DFT results

## TiO2 [I4_1/amd, #141], (101) cleavage, anatase structure, cut between atomic planes 1.18 Å apart, with O outermost on both sides
r2SCAN results
rigid separation energy (at a rigid opening of 1.05 Å): 1.992 J/m²
rigid separation energy (at a rigid opening of 1.4 Å): 2.336 J/m²
rigid separation energy (at a rigid opening of 1.9 Å): 2.595 J/m²
rigid separation energy (at a rigid opening of 2.6 Å): 2.743 J/m²
rigid separation energy (at a rigid opening of 3.6 Å): 2.807 J/m²
rigid separation energy (rigidly separated, far apart): 2.824 J/m²

## TiN [Fm-3m, #225], (100) cleavage with Ru replacing Ti atoms at the fracture plane, 2.79 Ru per nm² or 1 per 4 primitive cells of the plane, neutral cell, cut between atomic planes 2.12 Å apart, with Ti and N outermost on both sides
r2SCAN results
rigid separation energy (at a rigid opening of 0.25 Å): 0.458 J/m²
rigid separation energy (at a rigid opening of 0.37 Å): 0.819 J/m²
rigid separation energy (at a rigid opening of 0.45 Å): 1.064 J/m²
rigid separation energy (at a rigid opening of 0.65 Å): 1.619 J/m²
rigid separation energy (at a rigid opening of 0.9 Å): 2.124 J/m²
rigid separation energy (at a rigid opening of 1.4 Å): 2.692 J/m²

## RuAl [Pm-3m, #221], (110) cleavage with Si replacing Ru atoms at the fracture plane, 1.99 Si per nm² or 1 per 4 primitive cells of the plane, neutral cell, cut between atomic planes 2.11 Å apart, with Ru and Al outermost on both sides
r2SCAN results
remark: r2SCAN probably overstates the clean faces' magnetism
rigid separation energy (at a rigid opening of 0.25 Å): 0.364 J/m²
rigid separation energy (at a rigid opening of 0.45 Å): 0.954 J/m²
rigid separation energy (at a rigid opening of 0.54 Å): 1.248 J/m²
rigid separation energy (at a rigid opening of 0.65 Å): 1.606 J/m²
rigid separation energy (at a rigid opening of 0.9 Å): 2.354 J/m²
rigid separation energy (at a rigid opening of 1.4 Å): 3.402 J/m²

## BN [F-43m, #216], (100) cleavage, cut between atomic planes 0.90 Å apart, with B outermost on one side and N on the other
r2SCAN results
rigid separation energy (at a rigid opening of 1.05 Å): 13.987 J/m²
rigid separation energy (at a rigid opening of 1.4 Å): 16.465 J/m²
rigid separation energy (at a rigid opening of 1.9 Å): 17.690 J/m²
rigid separation energy (at a rigid opening of 2.6 Å): 18.542 J/m²
rigid separation energy (at a rigid opening of 3.6 Å): 18.798 J/m²

## GaN [P63mc], cleavage through a sheet of interstitial H in the (10-10) plane, wurtzite structure, 6.04 H per nm² or 1 per primitive cell of the plane, neutral cell, cut between atomic planes 1.84 Å apart, with Ga and N outermost on both sides
r2SCAN results
rigid separation energy (rigidly separated, far apart): 1.672 J/m²

## Cu [Fm-3m], cleavage through a sheet of S on Cu sites in the (111) plane, 6.03 S per nm² or 1 per 3 primitive cells of the plane, neutral cell, cut between atomic planes 2.06 Å apart
r2SCAN results
rigid separation energy (at a rigid opening of 0.25 Å): 0.158 J/m²
rigid separation energy (at a rigid opening of 0.45 Å): 0.387 J/m²
rigid separation energy (at a rigid opening of 0.65 Å): 0.623 J/m²
rigid separation energy (at a rigid opening of 0.9 Å): 0.887 J/m²
rigid separation energy (at a rigid opening of 1.4 Å): 1.278 J/m²
rigid separation energy (at a rigid opening of 2.2 Å): 1.577 J/m²

## LiNbO3 [R3c, #161], (10-11) cleavage, LiNbO3-type structure, a corrugated cut whose sides interlock by 0.60 Å, with O outermost on both sides
r2SCAN results
remark: this cut was chosen for its relaxed work, and a flat one may break fewer bonds
rigid separation energy (at a rigid opening of 0.15 Å): 0.104 J/m²
rigid separation energy (at a rigid opening of 0.3 Å): 0.363 J/m²
rigid separation energy (at a rigid opening of 0.45 Å): 0.714 J/m²
rigid separation energy (at a rigid opening of 0.6 Å): 1.109 J/m²
rigid separation energy (at a rigid opening of 0.66 Å): 1.272 J/m²
rigid separation energy (at a rigid opening of 0.8 Å): 1.650 J/m²

## Mo [Im-3m, #229], (100) cleavage with V replacing Mo atoms at the fracture plane, 2.52 V per nm² or 1 per 4 primitive cells of the plane, neutral cell, cut between atomic planes 1.58 Å apart
r2SCAN results
remark: r2SCAN probably overstates the clean faces' magnetism
rigid separation energy (at a rigid opening of 0.25 Å): 0.449 J/m²
rigid separation energy (at a rigid opening of 0.45 Å): 1.210 J/m²
rigid separation energy (at a rigid opening of 0.59 Å): 1.810 J/m²
rigid separation energy (at a rigid opening of 0.65 Å): 2.068 J/m²
rigid separation energy (at a rigid opening of 0.9 Å): 3.109 J/m²
rigid separation energy (at a rigid opening of 1.4 Å): 4.766 J/m²

## MgO [Fm-3m, #225], (111) cleavage, cut between atomic planes 1.21 Å apart, with O outermost on one side and Mg on the other
r2SCAN results
rigid separation energy (at a rigid opening of 0.15 Å): 0.254 J/m²
rigid separation energy (at a rigid opening of 0.3 Å): 0.934 J/m²
rigid separation energy (at a rigid opening of 0.45 Å): 1.919 J/m²
rigid separation energy (at a rigid opening of 0.6 Å): 3.101 J/m²
rigid separation energy (at a rigid opening of 0.8 Å): 4.820 J/m²
rigid separation energy (at a rigid opening of 1.05 Å): 6.949 J/m²